Simulation summary

With r2SCAN ΔSCF on r2SCAN+rVV10 geometries, we obtain for a surface O atom (bonded to H and Hf, and to Al of the adsorbate; 0.1 Å above the adsorbate-free surface's top heavy atom) beside the adsorbed product of the step O-AlMeCl* + H2O → O-AlCl(OH)* + CH4 (earlier: AlMe2Cl monomer binds at O-H and loses Me as CH4) on HfO₂(1̄11) (monoclinic, hydroxylated, 2.3 terminal OH nm⁻² + 2.3 bridging OH nm⁻²) (adsorbed at a surface density of 0.76 × 10¹⁴ per cm²) (remark: its lab check passed, but had no case like this; the product may have lower forms) an O 1s core ionization energy (relative to the vacuum level of the surface with no adsorbate, calibrated using one experimental peak) of 537.72 eV, an O 1s CLS relative to the substrate component of 2.52 eV, an initial-state component of the O 1s binding energy shift with respect to the substrate line of 1.06 eV and an O 1s XPS shift due to final-state effects, measured from the substrate's own peak of 1.46 eV.
With r2SCAN ΔSCF on r2SCAN+rVV10 geometries, we obtain for a surface O atom (bonded to Si, and to Hf of the adsorbate; 0.3 Å below the adsorbate-free surface's top heavy atom) beside the adsorbed product of the step O-HfCl3* + Me2NNH2 → O-HfCl2(NHNMe2)* + HCl (earlier: HfCl4 binds at O-H and loses Cl as HCl) on α-cristobalite SiO₂(101) slab with single (Q3) silanols at a coverage of 4.9 nm⁻² (adsorbed at a surface density of 0.61 × 10¹⁴ per cm²) (remark: its lab check passed, but had no case like this; the product may have lower forms) an O 1s core ionization energy (relative to the vacuum level of the surface with no adsorbate, calibrated using one experimental peak) of 536.87 eV, an O 1s CLS relative to the substrate component of -1.10 eV, an initial-state component of the O 1s binding energy shift with respect to the substrate line of -0.46 eV and an O 1s XPS shift due to final-state effects, measured from the substrate's own peak of -0.64 eV.
Calculations on a surface O atom (bonded to 2 Al, and to Al of the adsorbate; level with the adsorbate-free surface's top heavy atom) beside the adsorbed product of the step O-H* + AlMe2(OiPr) → O-AlMe(OiPr)* + CH4 on hydroxylated α-Al2O3(0001), with 15.3 bridging OH per nm² (coverage 0.73 per nm²) with r2SCAN ΔSCF on r2SCAN+rVV10 geometries (remark: its lab check passed, but had no case like this; the product may have lower forms) yield an O 1s core ionization energy (relative to the vacuum level of the surface with no adsorbate, calibrated using one experimental peak) of 533.91 eV, an O 1s CLS relative to the substrate component of -0.33 eV, an initial-state component of the O 1s binding energy shift with respect to the substrate line of -0.69 eV and an O 1s XPS shift due to final-state effects, measured from the substrate's own peak of 0.36 eV.
With HSE06 ΔSCF on r2SCAN+rVV10 geometries, we obtain for a surface O atom (bonded to Zn, and to C of the adsorbate; accepting an H bond from O; 0.7 Å above the adsorbate-free surface's top heavy atom) beside reacted HCOOH (split into OH (on Zn) and CHO (on O and Zn)) on hydroxylated (0001) surface of wurtzite ZnO with 5.6 bridging OH groups per nm² (adsorbed at a surface density of 0.92 × 10¹⁴ per cm²) (remark: the slab has an unscreened polarization field; the slab's own field lowers the top's lines by roughly 0.2 eV against the substrate's; other products may be lower) an O 1s core ionization energy (relative to the vacuum level of the surface with no adsorbate, calibrated using one experimental peak) of 535.63 eV and an O 1s CLS relative to the substrate component of 2.52 eV.
With r2SCAN ΔSCF, we obtain for an O atom (bonded to 1 Si at 1.65 Å, 1 Zr at 2.11 Å and 1 Hf at 2.12 Å; bonded to the added Si; 3.8 Å into the orthorhombic Hf0.5Zr0.5O2 from the electrode's outer plane that the polarization points away from) at Si on Zr's site (3.2 Å into the orthorhombic Hf0.5Zr0.5O2 from the electrode's outer plane that the polarization points away from) in a stack of TiN(111)–orthorhombic Hf₀.₅Zr₀.₅O₂–TiN(111) sandwich structure with its oxygen content raised by 5.6 atoms/nm² (remark: atoms' shifts narrowly missed their lab check; one small model of the interface; the oxide has a head-to-head domain wall; the oxide's binding energies are probably too high) an O 1s CEBE (zero at E_F, scale calibrated to one measured line) of 532.24 eV.
Calculations on a surface O atom (bonded to H and Ti, and to Al of the adsorbate; donating an H bond to O; level with the adsorbate-free surface's top heavy atom) beside the adsorbed product of the step O-H* + AlCl3 → O-AlCl2* + HCl on hydroxylated anatase TiO2(001), with 4.7 terminal OH per nm² (coverage 0.78 per nm²) with HSE06 ΔSCF on r2SCAN+rVV10 geometries (remark: its lab check passed, but had no case like this; the real surface's full reconstruction is left out; the product may have lower forms) yield an O 1s core ionization energy (relative to the vacuum level of the surface with no adsorbate, calibrated using one experimental peak) of 537.86 eV and an O 1s CLS relative to the substrate component of 2.11 eV.
Calculations on an O atom (bonded to C, and to C of the surface) of intact adsorbed acetic acid on bare diamond(100), with symmetric dimers (2×1) (coverage 0.99 per nm²) with PBEsol ΔSCF on r2SCAN+rVV10 geometries (remark: a lower magnetic state wasn't used; at best metastable, as a reacted form is lower) yield an O 1s core ionization energy (relative to the vacuum level of the surface with no adsorbate, calibrated using one experimental peak) of 537.33 eV.
With HSE06 ΔSCF on r2SCAN+rVV10 geometries, we obtain for a surface O atom (bonded to 3 Zr, and to Ti of the adsorbate; 1.1 Å below the adsorbate-free surface's top heavy atom) beside reacted Ti(OiPr)4 (split into C9H21O3Ti (on O and Zr) and C3H7O (on Zr)) on bare monoclinic ZrO2(-111) (coverage 0.56 per nm²) (remark: its lab check passed, but had no case like this; other products may be lower) an O 1s core ionization energy (relative to the vacuum level of the surface with no adsorbate, calibrated using one experimental peak) of 535.24 eV and an O 1s CLS relative to the substrate component of 0.07 eV.
With HSE06 ΔSCF on r2SCAN+rVV10 geometries, we obtain for a surface O atom (bonded to 2 Ta, and to Al of the adsorbate; 2.5 Å below the adsorbate-free surface's top heavy atom) beside the adsorbed product of the step O-H* + O-AlEt2* → (O)2AlEt* + C2H6 (earlier: AlEt3 monomer binds at O-H and loses Et as C2H6) on amorphous Ta₂O₅ surface with OH at an areal density of 4.7 nm⁻² (adsorbed at a surface density of 0.79 × 10¹⁴ per cm²) (remark: its lab check passed, but had no case like this; one small patch, and a learned potential made the glass; the surface is metastable, as it has a lower form; the product may have lower forms) an O 1s core ionization energy (relative to the vacuum level of the surface with no adsorbate, calibrated using one experimental peak) of 536.06 eV and an O 1s CLS relative to the substrate component of 0.74 eV.
Calculations on an O atom (in C8H21HfO4; bonded to H, C and Hf) of reacted Hf(OEt)4 (turned into C8H21HfO4 (with H from the slab, on Ru)) on Ru(0001) slab with H adatoms in threefold fcc sites at full monolayer coverage (adsorbed at a surface density of 0.63 × 10¹⁴ per cm²) with RPBE ΔSCF on r2SCAN+rVV10 geometries (remark: its lab check passed, but had no case like this; other products may be lower) yield a BE(O 1s) relative to the Fermi edge with single-line experimental calibration of 533.20 eV.
With HSE06 ΔSCF on r2SCAN+rVV10 geometries, we obtain for a surface O atom (bonded to Ga, and to Ti of the adsorbate; 0.8 Å above the adsorbate-free surface's top heavy atom) beside the adsorbed product of the step TiCl4 → TiCl3* + Cl* on bare β-Ga₂O₃ (010) surface (adsorbed at a surface density of 0.73 × 10¹⁴ per cm²) (remark: its lab check passed, but had no case like this; the surface is metastable, as it has a lower form; the product may have lower forms) an O 1s core ionization energy (relative to the vacuum level of the surface with no adsorbate, calibrated using one experimental peak) of 536.77 eV and an O 1s CLS relative to the substrate component of 0.48 eV.